Simulation summary

HSE06 predicts that intermetallic YIr (P6₃/mmc) (remark: doubtful: it relaxed to a cell whose proportions differ from the given one's by over 8%) has a calculated band-gap energy of 0.00 eV.
HISS+SOC predicts that Cs₂CaBr₂I₂ (I4/mmm) has a calculated band-gap energy of 5.24 eV.
AM05 gives B₄P₂AsSb (Pmm2) a calculated band-gap energy of 0.60 eV.
vdW-DF2 predicts that MgCdPbZnSe₄ (I4̄) has a calculated band-gap energy of 1.05 eV.